Computed values

When the Ti–La complex (Ti(Zr)–La(Zr)) in baddeleyite (zirconium dioxide) (-2 charge state, S = 1/2, symmetry close to C1) is calculated with r2SCAN on HSE06 geometries, the integrated spin density summed over all La sites is 0.00 electrons, the integrated spin density summed over all O sites is 0.08 electrons, the integrated spin density summed over all Ti sites is 0.86 electrons and the integrated spin density summed over all Zr sites is 0.05 electrons.